DFT results

- rutile GeO2 in P42/mnm, +3% biaxial strain in the (001) plane, other dimensions held: r2SCAN calculated band gap 1.83 eV [experiment: unstrained GeO2 (rutile, P42/mnm): band gap 4.68 eV]
- Cd5S4Se in R3m: PBE density 4.764 g/cm³, mean distance to the nearest neighbour 2.578 Å, lattice constant a 4.232 Å, lattice constant c 51.87 Å, mean distance from the Cd site to its 4 nearest neighbours 2.593 Å
- cubic Ru1 Sc1 Zn2 in Fm-3m: PBEsol volume 14.8 Å³ per atom
- tetragonal As1 Ga4 P2 Sb1 in P-42m: r2SCAN energy of formation -0.37 eV per atom